First-principles data

* Si(100)-(2×1), with one H on each dimer atom, reaction Si-H* + TiI4 → Si-I* + TiHI3, 1.18 nm² cell: r2SCAN+rVV10 Si-I distance at the transition state (a bond that the reaction forms) 2.63 Å, Ti-H distance at the transition state (a bond that the reaction forms) 1.76 Å, Si-H distance at the transition state (a bond that the reaction breaks) 2.05 Å, Ti-I distance at the transition state (a bond that the reaction breaks) 2.84 Å, lower bound on the transition state's imaginary frequency 66 cm-1, zero-point correction to the transition-state energy (relative to the separated reactants) -0.04 eV